Computed values

AM05 run on Sr2Ca4Te5Se (C2/m) (remark: doubtful: it includes the strain energy of another functional's geometry) finished: E_mix (ref. SrCa2Te3 and SrCa2Se3, both Immm) = 8.822 meV atom⁻¹